DFT results

With rev-vdW-DF2, we obtain for trigonal Ta2CN in P3m1 (-1% biaxial strain in the (0001) plane) a density of states within about 0.2 eV of the Fermi level of 0.568 states/eV per atom and a mean Fermi velocity of 3.569 10⁵ m/s.
With rigid-ion Morse (force field), we obtain for rhombohedral ScZnAlO4 in R3m (-1% biaxial strain in the (0001) plane) (remark: without LO-TO splitting) a highest zone-center phonon of 806 cm-1.
Measurements on PbZrO3 (Pbam) find a density of 8.3 g/cm³. With DFT (PBEsol), we obtain for orthorhombic PbZrO3 in Pnma a density of 8.270 g/cm³, a mean distance to the nearest neighbour of 2.184 Å, a lattice constant a of 5.828 Å, a lattice constant b of 8.219 Å, a lattice constant c of 5.809 Å and a shortest distance from Pb to another atom of 2.526 Å.
With PET-OMat-S (machine-learned potential), we obtain for rock-salt LaAs in Fm-3m (at 4 GPa) (remark: without LO-TO splitting) a highest zone-center phonon of 127 cm-1.